{"compound": "PbAuF5", "space_group": "C2/c", "method": "r2SCAN+rVV10", "modulus of rigidity [GPa]": 10, "Young's modulus [GPa]": 26}
{"compound": "Mg₃GaN", "space_group": "#221", "method": "DFT (r2SCAN)", "modulus of rigidity [GPa]": 59, "Young's modulus [GPa]": 143}
{"compound": "Na₂PbNiO₄", "space_group": "#12", "method": "r2SCAN+U", "modulus of rigidity [GPa]": 67, "Young's modulus [GPa]": 168}
{"compound": "Mn₃NTe", "space_group": "#221", "method": "DFT (r2SCAN)", "modulus of rigidity [GPa]": 32, "Young's modulus [GPa]": 85}
{"compound": "TiMo₃N₄", "space_group": "#42", "method": "DFT (r2SCAN)", "modulus of rigidity [GPa]": 221, "Young's modulus [GPa]": 550}
{"compound": "LiAgCu₂O₄", "space_group": "#12", "method": "r2SCAN+U", "modulus of rigidity [GPa]": 29, "Young's modulus [GPa]": 77}
{"compound": "V₃Co₂₀B₆", "space_group": "#225", "method": "DFT (r2SCAN)", "modulus of rigidity [GPa]": 116, "Young's modulus [GPa]": 301}
{"compound": "Mg3NbN3F", "space_group": "Pmmm", "method": "DFT (r2SCAN)", "modulus of rigidity [GPa]": 120, "Young's modulus [GPa]": 293}
{"compound": "Tl₂Ni₂O₇", "space_group": "#227", "method": "r2SCAN+U", "modulus of rigidity [GPa]": 99, "Young's modulus [GPa]": 256}
{"compound": "Ge2MoN4", "space_group": "P63/mmc", "method": "DFT (r2SCAN)", "modulus of rigidity [GPa]": 72, "Young's modulus [GPa]": 174}
{"compound": "Be7O6S", "space_group": "R3", "method": "DFT (r2SCAN)", "modulus of rigidity [GPa]": 133, "Young's modulus [GPa]": 324}
{"compound": "Cs₆PdTa₄F₂₈", "space_group": "#2", "method": "r2SCAN+rVV10", "modulus of rigidity [GPa]": 6, "Young's modulus [GPa]": 17}